Simulation summary

PBEsol run on GaHfSe (P4/nmm) finished: elastic constant C33 = 204.7 GPa, elastic constant C44 = 75.20 GPa, direction-averaged ω_p = 4.728 eV, unscreened plasma energy in the basal plane = 5.617 eV, bare c-axis plasma frequency ω_p,c = 1.988 eV, ρ_0λ averaged over transport directions = 15.17 10⁻¹⁶ Ω m²
r2SCAN+rVV10 run on Sc2Te2S (R-3m) (remark: doubtful: the gap is so narrow that the bands may be crossed or inverted) finished: calculated smallest valence-to-conduction band gap at the same k-point = 1.048 eV